{"compound": "SnSi₃O₈", "space_group": "C2/m, #12", "system": "-3% biaxial strain in the (010) plane, other dimensions held", "method": "PET-OMat-S (machine-learned potential)", "strain energy per atom [meV/atom]": 28.37, "average of the two in-plane principal stresses (tension taken as positive) [GPa]": -18.25}
{"compound": "ZnSe", "system": "-4.5% biaxial strain in the (001) plane", "method": "LDA", "strain energy per atom [meV/atom]": 26.18, "average of the two in-plane principal stresses (tension taken as positive) [GPa]": -4.467}
{"compound": "Mo₂S₃Se", "space_group": "P3m1, #156", "system": "+1.5% uniaxial strain along [1-100]", "method": "rev-vdW-DF2", "strain energy per atom [meV/atom]": 2.467, "uniaxial stress (tension positive) [GPa]": 2.792}
{"compound": "Sc3In2N5", "space_group": "C2/m", "system": "-1.5% uniaxial strain along [001]", "method": "PBE", "strain energy per atom [meV/atom]": 2.960, "uniaxial stress (tension positive) [GPa]": -5.001}
{"compound": "VReSe2S2", "system": "sheet, +0.5% uniaxial strain in its plane, at right angles to a shortest lattice vector", "method": "PBE", "strain energy per atom [meV/atom]": 0.208, "in-plane uniaxial stress (+ tensile, − compressive) [N/m]": 0.537}
{"compound": "TaNb₃C₄", "space_group": "Pmm2, #25", "system": "+3.6% biaxial strain in the (100) plane", "method": "PET-MAD-S 1.6 (machine-learned potential)", "strain energy per atom [meV/atom]": 49.59, "average of the two in-plane principal stresses (tension taken as positive) [GPa]": 18.49}
{"compound": "sulvanite-type Cu₃TaSe₄", "system": "-1% uniaxial strain along [111]", "method": "PBE", "strain energy per atom [meV/atom]": 0.414}
{"compound": "GeFe₂O₄", "space_group": "Fd3̄m, #227", "system": "+1.6% uniaxial strain along [111], other dimensions held", "method": "CHGNet 0.3.0 (machine-learned potential)", "strain energy per atom [meV/atom]": 1.394, "uniaxial stress (tension positive) [GPa]": 2.458}
{"compound": "ZnIn₂Se₄", "space_group": "I4̄, #82", "system": "+2.25% biaxial strain in the (001) plane", "method": "PET-OMAD-S (machine-learned potential)", "strain energy per atom [meV/atom]": 3.693, "average of the two in-plane principal stresses (tension taken as positive) [GPa]": 0.971}
{"compound": "ZrRuGe₂Si₂", "space_group": "C2, #5", "system": "-2% uniaxial strain along [010]", "method": "MACE-MPA-0 (machine-learned potential)", "strain energy per atom [meV/atom]": 2.602, "uniaxial stress (tension positive) [GPa]": -2.769}
{"compound": "NbWTe₄", "system": "isolated sheet, +1.5% uniaxial strain in its plane, at right angles to a shortest lattice vector", "method": "PET-OMat-S (machine-learned potential)", "strain energy per atom [meV/atom]": 1.336, "in-plane uniaxial stress (+ tensile, − compressive) [N/m]": 0.758}
{"compound": "Ba₂TiSnO₆", "space_group": "P4/mmm, #123", "system": "-2.4% biaxial strain in the (100) plane", "method": "r2SCAN", "strain energy per atom [meV/atom]": 17.58, "average of the two in-plane principal stresses (tension taken as positive) [GPa]": -9.173}